{"compound": "zinc blende aluminium antimonide", "system": "Te dopant on a Sb site (TeSb), charge state +1", "method": "GGA-PBEsol", "onsite force constant Φ_ii of the tellurium atom along any direction [eV/Å²]": 6.2}
{"compound": "elemental silicon-I", "system": "substitutional Te atom (TeSi), charge state +2", "method": "GGA-PBEsol", "onsite force constant Φ_ii of the tellurium atom along any direction [eV/Å²]": 9.1}
{"compound": "zinc blende gallium monoarsenide", "system": "Te dopant on an As site (TeAs), charge state +1", "method": "r²SCAN", "onsite force constant Φ_ii of the tellurium atom along any direction [eV/Å²]": 8.6}
{"compound": "C", "space_group": "Fd-3m", "system": "Te on C's site, charge -1, 1 unpaired electron, Te relaxed off the site", "method": "GGA-PBEsol", "remark": "from a small supercell, whose images affect the defect strongly", "on-site IFC of Te (softest axis) [eV/Å²]": 34.3, "on-site force constant of Te along the intermediate principal axis [eV/Å²]": 43.4, "Te self-force constant along the stiffest principal axis [eV/Å²]": 55.1}
{"compound": "zinc blende carborundum", "system": "Te dopant on a C site (TeC), +1 charge state with 1 unpaired e⁻", "method": "GGA-PBEsol", "onsite force constant Φ_ii of the tellurium atom along any direction [eV/Å²]": 23.4}